| crystal | space group | system | method | difference between the highest and lowest coefficients of linear thermal expansion along the lattice axes over 300–1200 K, from molecular dynamics with a universal machine-learning interatomic potential [ppm/°C] |
|---|---|---|---|---|
| Zn5SeS4 | #119 | temperature: 1200 | PET-MAD | 0.5 |